First-principles data

| crystal | space group | system | functional | remark | electron affinity [eV] |
|---|---|---|---|---|---|
| NaLiSeO<sub>4</sub> | I-4 | (1 0 0) face, thickness t = 5.3 Å | DFT (PBEsol) | - | 2.47 |
| BaZrO<sub>3</sub> | R-3c | (10-10) face, thickness t = 6.8 Å | r²SCAN+D3(BJ) | - | 1.24 |
| 4H-CdBr<sub>2</sub> | - | atomically thin sheet, 1-layer slab | mTASK | - | 2.47 |
| La<sub>2</sub>Pt<sub>2</sub>SbP | P3m1 | (11-20) face, thickness t = 6.6 Å | HSE06 hybrid DFT | doubtful: this k-mesh is coarse for a metal | 3.54 |